With DFT-HSE06, we obtain for ordered Sc0.5Ga0.25Al0.25N (#12) a calculated minimum direct band gap of 2.804 eV.

With HLE16, we obtain for Ca3S2Se (#164) ((10-10)-plane biaxial strain: -2.4%) a calculated minimum direct band gap of 3.563 eV.